crystal, system, functional, remark, "log10 of the Eyring rate per bond in s⁻¹ (80 °C, 1 mol/L of etchant)", "log10 of the Eyring rate per bond in s⁻¹ (160 °C, 1 mol/L of etchant)"
"aqueous Si(OSiH3)2(OH)-OH + H2PO4⁻ reaction (Si–O cleavage, SiO2 cluster model)", "1 M etchant, 3 more waters treated explicitly, associative channel", ωB97M-V/C-PCM//B3LYP-D4, this method missed its lab check; the change with temperature is unreliable, 4.8, 4.3